| crystal | symmetry | system | theory | remark | isotropic ⁹¹Zr hyperfine coupling a [MHz] |
|---|---|---|---|---|---|
| m-ZrO2 | - | Si(Zr)–La(Zr) pair, charge 0, spin 1/2, about C1 symmetry, nucleus: Zr with 7 O at 2.08 to 2.27 Å, 2.27 Å from the atom with the most spin | DD-PBE0 on HSE06 geometries | a lower, rearranged state exists; the isotropic part is numerically unsure by about 3 MHz; the isotropic part lacks core polarization | 10.0 |
| HfZrO4 | #7 | La(Zr)–F(O) pair, polar orthorhombic phase, Hf and Zr in alternate (001) planes, charge -1, spin 1/2, on the O site with 1 Hf and 2 Zr at a mean 2.11 Å, about C1 symmetry, nucleus: Zr with 6 O at 2.11 to 2.42 Å and 1 F at 2.17 Å, with the most spin | HSE06 | hardly checked against measurements for such a metal; this charge is never the stable one; much of the isotropic part may be the PAW potential's error; the isotropic part is numerically unsure by about 3 MHz; the orbital term is left out, and may be large; the isotropic part lacks core polarization | 83.0 |